Task: estimate the hybrid DFT (HSE06) result for O on N's site in a stack of amorphous HfO2 between TiN(111) electrodes with 5.2 more O per nm² (at a depth of 3.6 Å into the electrode from interface 1, bonded to 6 Ti, 8.6×10¹³ cm⁻²) (remark: one site in one model; run without spin; not checked against measurements).
Answer: formation energy with EF at the electrode Fermi level, relative to O2 and N2 molecules -1.73 eV

Task: estimate the DFT (r2SCAN) result for O on N's site in a stack of amorphous ZrO2 between TiN(001) electrodes with 5.2 more O per nm² (interface 1, first electrode layer from the oxide, 5 titanium neighbours, N = 8.6×10¹³ cm⁻²) (remark: one site in one model; not checked against measurements).
Answer: formation energy with EF at the electrode Fermi level, relative to O2 and N2 molecules -2.62 eV

Q: What does LAK give for oxygen interstitial in an amorphous HfO2 capacitor stack with TaN(001) electrodes and 4.8 additional O atoms per nm² (distance to the outermost electrode plane 1.9 Å, interface 2, sheet density 8.0×10¹³ cm⁻²) (remark: one site in one model; includes a wider rearrangement of the stack; not checked against measurements)?
A: The formation energy with EF at the electrode Fermi level, relative to O2 molecules is -2.89 eV.